When the band of the bend of OH bonded to Si (the higher in wavenumber of 2 such; one mode per cell) at the reacting site after the step O-Hf(C5H5)(OH)2* + H2O → O-Hf(OH)3* + CpH (earlier: HfCp(NMe2)3 binds at O-H and loses NMe2 as HNMe2, then H2O replaces the grafted group's NMe2 with OH, releasing HNMe2 (twice)) on α-cristobalite SiO2(101) with a single-silanol density of 4.9 nm⁻² (supercell cross-section 1.6 nm²) is calculated with rev-vdW-DF2 (remark: such values missed their lab check in r2SCAN+rVV10; the product may have lower forms), the harmonic vibrational frequency is 1103 cm-1.

When the band of the bend of SiH bonded to three Si (2 modes per cell) beside the reacting site before the step SnH4(g) → SnH3* + H* (at two bonded surface atoms (bare Si and bare Si)) on otherwise H-covered Si(110) (1.3 nm² cell) is calculated with rev-vdW-DF2, the intensity-weighted band centre (harmonic) is 603 cm-1.

We ran RPBE at r2SCAN's lattice on N_P-P_In in cubic indium monophosphide (F-43m) (charge 0, C3v symmetry, local vibrational mode: the 3rd highest of 7 found about its light atoms) (remark: further local modes may be missing) and found that its harmonic frequency calculated in the 64-atom host supercell with one k-point is 362 cm-1.

When the band of the N-H stretch of NH bonded to three Mo (one mode per cell) at the reacting site after the step NH2* → NH* + H* (earlier: NH2 is adsorbed alone) on bare Mo(110) (1.1 nm² cell) is calculated with rev-vdW-DF2 (remark: such values missed their lab check in r2SCAN+rVV10; the product may have lower forms), the harmonic vibrational frequency is 3349 cm-1.

When the band of the Ga-N stretch of N bonded to two C and Ga (mixed with the skeletal bend at N bonded to two C and Ga; the higher in wavenumber of 2 such; one mode per cell) at the reacting site after the step SiMe3(NMe2) → SiMe3* + NMe2* on bare (110) facet of GaAs (supercell cross-section 1.4 nm²) is calculated with GGA-PBEsol (remark: the product may have lower forms), the harmonic vibrational frequency is 521 cm-1.

When the band of the O-H stretch of OH bonded to Hf (one mode per cell) at the reacting site before the step O-H* + TiCl4 → O-TiCl3* + HCl on hydroxylated (-111) face of monoclinic-phase HfO2 with singly coordinated OH at 2.3 nm⁻² and bridging OH at 2.3 nm⁻² (supercell cross-section 1.3 nm²) is calculated with r2SCAN+rVV10 (remark: such values missed their lab check in r2SCAN+rVV10), the harmonic vibrational frequency is 3809 cm-1, the anharmonic vibrational frequency in the Morse approximation is 3623 cm-1 and the harmonic wavenumber ν̃ of the deuterated analogue (D instead of H) is 2772 cm-1.

When Li on Ga's site next to Mn on Ga's site in wurtzite GaN (P63mc) (charge -2, Cs symmetry, local vibrational mode: the 5th highest of 8, mainly a stretch of N-Li, in a phonon gap) is calculated with r²SCAN (remark: its lab check passed, but had no case like this), the harmonic frequency is 431 cm-1, the harmonic frequency with ⁶Li replacing ⁷Li at the defect's Li site is 452 cm-1 and the ν̃_harm (¹⁴N → ¹⁵N at an N 2.13 Å from the defect Li) is 426 cm-1.

We ran r2SCAN+rVV10 on a gain peak (mostly the O-H stretch of OH bonded to Si) in the infrared difference spectrum (after less before, reacting groups only, field normal to the surface, 20 cm-1 line width) of the step O-H* + HfCl4 → O-HfCl3* + HCl on β-Si3N4(0001) with surface densities of 6.0 nm⁻² for OH and 6.0 nm⁻² for NH (supercell cross-section 1.5 nm²) (remark: such values missed their lab check in r2SCAN+rVV10; the product may have lower forms) and found that its harmonic vibrational frequency is 3807 cm-1.

We ran r2SCAN+rVV10 on the band of the bend of OH bonded to two Al (the highest in wavenumber of 3 such; one mode per cell) at the reacting site after the step O-SiMe3* + TiCl4 → O-TiCl3* + SiMe3Cl (earlier: SiMe3(NMe2) binds at O-H and loses NMe2 as HNMe2) on (0001)-oriented α-Al2O3 with a hydroxylated surface (15.3 bridging OH sites/nm²) (supercell cross-section 1.4 nm²) (remark: such values missed their lab check in r2SCAN+rVV10; the product may have lower forms) and found that its harmonic vibrational frequency is 952 cm-1 and its harmonic wavenumber ν̃ of the deuterated analogue (D instead of H) is 731 cm-1.

We ran GGA-PBEsol on the band of the O-H stretch of weakly hydrogen-bonded OH bonded to two Zn (one mode per cell) at the reacting site before the step O-HfCl3* + H2O → O-HfCl2(OH)* + HCl (earlier: HfCl4 binds at O-H and loses Cl as HCl) on a-InGaZnO4 terminated by OH at an areal density of 6.9 nm⁻² (supercell cross-section 1.2 nm²) (remark: such values missed their lab check in r2SCAN+rVV10; one small patch, and a learned potential made the glass; other bonds also changed, which the equation doesn't show) and found that its harmonic vibrational frequency is 3591 cm-1.

We ran GGA-PBEsol on the band of the symmetric C-H stretch of CH3 bonded to N (the lower in wavenumber of 2 such; one mode per cell) at the reacting site after the step Hf(NEtMe)4 → Hf(NEtMe)3* + NEtMe* on clean (100) face of germanium with p(2×2)-ordered buckled dimers (supercell cross-section 1.3 nm²) (remark: another conformer than in r2SCAN+rVV10; the product may have lower forms) and found that its harmonic vibrational frequency is 2865 cm-1.

When the band of the torsion of CH3 bonded to N (mixed with the skeletal bend at Hf bonded to five N; rock of CH3 bonded to N; one mode per cell) at the reacting site after the step N-H* + Hf(NMe2)4 → N-Hf(NMe2)3* + HNMe2 on (10-10) face of AlN whose topmost Al atoms each carry one NH2 and whose topmost N atoms each carry one H (supercell cross-section 0.9 nm²) is calculated with r2SCAN+rVV10 (remark: noisy force constants; the product may have lower forms; less sure, as it couples to atoms that were held), the harmonic vibrational frequency is 312 cm-1.

We ran GGA-PBEsol on the band of the O-H stretch of weakly hydrogen-bonded OH bonded to three Zn (one mode per cell) at the reacting site after the step O-H* + MoO2Cl2 → O-MoO2Cl* + HCl on hydroxylated wurtzite ZnO(0001) slab carrying 5.6 bridging OH groups per square nanometer (supercell cross-section 1.1 nm²) (remark: such values missed their lab check in r2SCAN+rVV10; the slab has an unscreened polarization field; the product may have lower forms) and found that its harmonic vibrational frequency is 3661 cm-1.

When Al_La-Hf_La in hexagonal lanthanum sesquioxide (P-3m1) (charge -1, C1 symmetry, local vibrational mode: the 3rd highest of 4 found about its light atoms, mostly of atoms other than the defect's Al) is calculated with PBEsol at r2SCAN's lattice (remark: its lab check passed, but had no case like this), the harmonic frequency is 633 cm-1.

We ran r2SCAN+rVV10 on the band of the bend of OH bonded to Mo and two Zr (mixed with the bend of OH bonded to two Zr; the higher in wavenumber of 2 such; one mode per cell) at the reacting site after the step O-H* + MoO2Cl2 → O-MoO2Cl* + HCl on OH-terminated monoclinic ZrO2(001) (7.5 bridging OH nm⁻²) (supercell cross-section 1.1 nm²) (remark: such values missed their lab check in r2SCAN+rVV10; the product may have lower forms) and found that its harmonic vibrational frequency is 769 cm-1.